First-principles data

An In atom (with a share of the trapped electrons; neighbours O at 2.14, 2.20, 2.20, 2.28 and 2.30 Å; nearest metal In at 3.14 Å; 2.22 Å from the defect) at an O vacancy (charge 0; the missing O was bonded to 4 In; nearest metals In at 2.0 Å, In at 2.2 Å, In at 2.5 Å, In at 2.5 Å and In at 3.4 Å) in amorphous In2O3 was studied in HSE06 ΔSCF on r2SCAN geometries (remark: not checked against measurements; a learned potential made the glass; it may ionize in a larger cell), where its XPS chemical shift ΔE$_b$ of the In 3d level relative to its mean in the defect-free film equals -0.58 eV.
An In atom (with a share of the trapped electrons; neighbours O at 2.10, 2.13 and 2.21 Å; nearest metal Zn at 3.01 Å; 2.43 Å from the defect) at interstitial H (charge -1; as a hydroxyl; nearest metals In at 2.4 Å, In at 2.7 Å, In at 2.8 Å, In at 2.8 Å and Zn at 3.2 Å) in amorphous In-Zn-O with In:Zn = 5:1 was studied in HSE06 ΔSCF on r2SCAN geometries (remark: not checked against measurements; a learned potential made the glass; it may ionize in a larger cell; metals trap two of the electrons, and in HSE06 such forms are almost never as stable as charge +1; includes a lasting rearrangement of the glass; without the cell's charged background, about 0.2 eV higher per unit of positive charge), where its XPS chemical shift ΔE$_b$ of the In 3d level relative to its mean in the defect-free film equals -0.26 eV.